Within r2SCAN+U, CrTeO3 in Pnma is found to have a density of 5.74 g/cm3 and an energy above the lowest-energy combination of other phases of 262 meV per atom.
Within hybrid DFT (HSE06), KNa2Zn3P3 in P63/mmc is found to have a theoretical bandgap of 1.83 eV.
Mn3B10 in C2/m (double counting: fixed, kelvin: 600) was studied in PBEsol+DMFT at 600 K with a fixed double counting, paramagnetic, where its band gap of the paramagnetic state from DMFT equals 0.0 eV, its ratio of the DMFT effective mass to the band mass equals 1.7, its Sommerfeld constant per formula unit calculated within DMFT equals 17.7 mJ/(mol K²), its largest long-lived local moment along one axis in paramagnetic DMFT equals 0.5 Bohr magnetons and its largest equal-time local moment along one axis in DMFT equals 1.83 Bohr magnetons.
MgBeH4 in I-4 was studied in hybrid DFT (HSE06), where its theoretical smallest direct gap equals 6.93 eV.
Within r2SCAN+rVV10, thallium(I) bromide (TlBr) in F-43m, #216 is found to have a density of 4.76 g/cm3, an energy above the lowest-energy combination of other phases of 221 meV per atom and a cohesive energy of 2.65 eV atom⁻¹. Experiment gives TlBr (Pm-3m) a density of 7.54 g/cm³ and a cohesive energy of 2.4 eV per atom.
Within r2SCAN+U, He2FeSiF6 in I4/mmm, #139 is found to have a density of 3.19 g/cm3 and an energy above the lowest-energy combination of other phases of 30 meV per atom.
europium hafnate (Eu2Hf2O7) in P-4m2, #115 was studied in DFT (r2SCAN), where its density equals 8.54 g/cm3, its energy above the lowest-energy combination of other phases equals 296 meV per atom and its cohesive energy equals 6.62 eV atom⁻¹.
Ba2InO2N in Cmc2_1, #36 was studied in r2SCAN+rVV10, where its net spin moment equals 0.00 μB/atom.
Within DFT (r2SCAN), lithium tetrahydroberyllate (Li2BeH4) in I4_1/a, #88 is found to have a formation enthalpy of -0.34 eV atom⁻¹.
Within r2SCAN+rVV10, B2Se3Cl3 in P6/m, #175 is found to have a density of 2.62 g/cm3, an energy above the lowest-energy combination of other phases of 76 meV per atom and a cohesive energy of 3.65 eV atom⁻¹.
NiBrCl2 in P2/m was studied in r2SCAN+rVV10, where its density equals 3.62 g/cm3, its energy above the lowest-energy combination of other phases equals 59 meV per atom and its cohesive energy equals 3.04 eV atom⁻¹.
RbCd2SnP3 in P4_2/mmc, #131 was studied in DFT (r2SCAN), where its net spin moment equals 0.00 μB/atom.